First-principles data

At the r2SCAN+rVV10 level, a Mo_Ta center in Co4RhTa (F-43m) (site fraction 1/4) (remark: doubtful) shows a substitution energy of 1.1 eV.

According to DFT-PBEsol, a Sr_Ba center (14-fold site) in Mg3Ba2Si4 (P-1) (site fraction 1/8) has a substitution energy of 0.2 eV.